First-principles data

Within r2SCAN with semicore states, the 24 Ga atoms in InGaZnO4 (amorphous, quench rate = 270 K/ps) (defect-free quenched configuration #2) (remark: such values missed their lab check; a learned potential made the glass) is found to have an absolute gallium-71 quadrupolar coupling C_Q averaged over all gallium atoms of 17.8 MHz, a ⁷¹Ga QCC C_Q (mean magnitude over the 21 atoms with oxygen coordination number 4) of 17.6 MHz and a ⁷¹Ga QCC C_Q (mean magnitude over the 3 atoms with oxygen coordination number 5) of 19.0 MHz.